Simulation summary

Sn5SiGe4 (space group Cm) by AM05 (remark: doubtful: it includes the strain energy of another functional's geometry) -> energy of mixing from SnGe and SnSi in the Cm structure 3.842 meV/atom
HfTiNi2Cu2Ga2 (space group P-4m2), neutral Ti vacancy, 32-atom cell by SG4 -> density of states within about 0.4 eV of the Fermi level 0.508 states/eV per atom
Zr3CuAl3Si2 (space group P-62m) by PBEsol -> volume 16 Å³/atom
Sr3Zn2Sn2 (space group Immm), Sn_i×, vs. pure elements, 35 atoms/cell by r2SCAN -> formation energy 0.4 eV